* bare AlAs(110), reaction GaCl3(g) → GaCl2* + Cl* (dissociative adsorption; GaCl2 goes to the As atom and Cl to the Al atom) at two bonded surface atoms (bare Al and bare As), 1.36 nm² cell: r2SCAN+rVV10 (remark: not checked against measurements; other bonds change too) energy change on forming the product from the separated reactants -2.30 eV